Computed values

anti-Th3P4-type La₄Sb₃ by PBEsol + spin-orbit coupling → ωp 2.0 eV, rms Fermi velocity √⟨v_F²⟩ 0.20 ×10⁶ m/s, ω_log 10 meV, Allen–Dynes root-mean-square phonon frequency ω2 11 meV, λ⟨ω²⟩ 71 meV², energy below which phonons contribute 50% of the EPC constant λ 10 meV